DFT results

Ir$_4$Os$_2$Ni$_3$ (space group P4/mmm) / r²SCAN / bulk modulus: 328 GPa
ReVSc (space group Imma) / r²SCAN / bulk modulus: 153 GPa
Cs3AlBrCl5 (space group F-43m) / r²SCAN / bulk modulus: 15 GPa
KHg2InO4 (space group P-1) / r²SCAN / bulk modulus: 44 GPa
TiZr$_2$O$_3$ (space group P$\bar{6}$2m) / GGA-PBE / bulk modulus: 204 GPa
InHgRbF$_6$ (space group Pmmm) / r2SCAN+rVV10 / bulk modulus: 33 GPa
NiCdCs$_2$F$_6$ (space group Fm$\bar{3}$m) / r2SCAN+U / bulk modulus: 74 GPa
Re$_4$SrSi$_2$ (space group Cmmm), no spin / GGA-PBE / bulk modulus: 132 GPa